the Si-Si bond oxidation of SiH(OSiH3)2-SiH3 (cluster model of silicon's native oxide) by H2O2 with NH3 in aqueous solution (microsolvated by 3 additional waters, 1 M etchant with its components preassociated, oxidation via a stepwise route) was studied in ωB97M-V/SMD//B3LYP-D4 (remark: this method missed its lab check; no saddle was found, so a constrained structure stands in for it), where its ΔE‡_el (separated reactants → TS1, Si-O bond formation) equals -7.7 kJ mol⁻¹. the aqueous cleavage of the Si-N bond of SiF3-N(SiH3)2 (a cluster model of silicon nitride) by HF2⁻ (no further explicit waters, etchant at 1 mol/L, associative path) was studied in ωB97M-V/SMD//B3LYP-D4 (remark: this method missed its lab check; no saddle was found, so a constrained structure stands in for it; with so few waters the separated reactants lie too high, so the etchant seems too reactive), where its ΔE‡_el (separated reactants → TS1, Si-F bond formation) equals -15.8 kJ mol⁻¹. Within ωB97M-V/SMD//B3LYP-D4, the Si–N bond-breaking reaction between NH2O⁻ and a cluster mimicking silicon nitride (Si(NHSiH3)3-NH2) under aqueous conditions (plus 3 explicit H2O, etchant conc. 1 M, proceeding associatively) (remark: this method missed its lab check) is found to have an electronic energy ΔE of transition state 1 (hydrogen transfer and Si–O bond formation) referenced to the free reactants of -9.2 kJ mol⁻¹, an Eel(INT1, adduct) − Eel(separated reactants) of -53.5 kJ mol⁻¹, a second-step (H transfer) transition-state electronic energy relative to the reactants at infinite separation of -34.1 kJ mol⁻¹ and an electronic energy ΔE of intermediate 2 (adduct) referenced to the free reactants of -74.6 kJ mol⁻¹. Si–H bond breaking in the silicon cluster model Si(SiH3)F2–H by the HF2⁻ anion and NH4⁺ cation in aqueous solution (associative mechanism, 3 additional explicit waters, preformed etchant complex at 1 mol/L) was studied in ωB97M-V/SMD//B3LYP-D4 (remark: this method missed its lab check; no saddle was found, so a constrained structure stands in for it), where its ΔE‡_el (separated reactants → TS1, Si-F bond formation) equals -17.5 kJ mol⁻¹.